Computed values

| Compound | Symmetry | Theory | Near-Fermi-level density of states (DOS, window half-width ≈ 0.4 eV) [states/eV per atom] |
|---|---|---|---|
| Zr2TiFe2Cu | I4/mmm | MS2 | 0.653 |